Simulation summary

hexagonal Ni2ZrAl(0001) slab [P63/mmc], spin polarization neglected / r2SCAN / surface energy γ 2.04 J m⁻²
rhombohedral La2ZnTiO6(10-14) slab [R-3] / r2SCAN / surface energy γ 1.08 J m⁻²
hexagonal CaAuSb(10-13) slab [P63/mmc] / PBE / surface energy γ 0.52 J m⁻²
ThNF [R-3m], (0001) surface / r2SCAN / surface energy γ 0.43 J m⁻²